Crystal & Symmetry & Method & Cell volume per atom [Å^3/atom] \\
\hline
Li2ZnTeSe & P3m1, no. 156 & r²SCAN & 21.7 \\